Simulation summary

| compound | space group | method | result |
|---|---|---|---|
| Ni-Co-Ga compound Ni3Co4Ga | P4/mmm, tetragonal | r2SCAN | density of states within about 0.2 eV of the Fermi energy 0.816 states/eV per atom; near-E_F spin polarization -69.54 %; max. atomic spin moment m_s 1.867 Bohr magnetons |
| Sn7STe6 | C2/m, monoclinic | r2SCAN | mean atomic volume 31.2 Å³ per atom |